DFT results

Calculations on bis(cyclopentadienyl)ruthenium adsorbed on SiO2(101) in the α-cristobalite phase functionalized with Si-H groups at 4.9 nm⁻² (slab cell with a surface area of 1.63 nm²) with HSE06-D3(BJ)//r2SCAN+rVV10 (remark: not checked against measurements) yield an adsorption energy of the intact molecule, negative when bound of -0.58 eV.
With transition-state theory on optB88-vdW//r2SCAN+rVV10, we obtain for bis(cyclopentadienyl)dihydridomolybdenum adsorbed on OH-terminated amorphous HfO2 (6.7 OH nm⁻²) (surface cell area 1.19 nm², p = 10 Pa) (remark: not checked against measurements; one patch of a glass that a learned potential made) a log10 of the equilibrium fractional coverage by the intact molecule at 250 °C, ignoring reactions of -0.7.